Calculated properties

At the harmonic transition-state theory on r2SCAN+rVV10//rev-vdW-DF2 level, the reaction HCOOH* → HCOO* + H* on Mo(321) precovered with 9.0 CO per nm² (1.11 nm² cell) (remark: the same calculation in rev-vdW-DF2 missed its lab check on clean surfaces' barriers; the layer has a lower arrangement that the search missed; the search may have missed a lower arrangement of the layer; any barrier to entering the layer is left out) shows a log10 of the reaction probability per collision from the gas (300 °C, if the layer doesn't block it) of 0.0.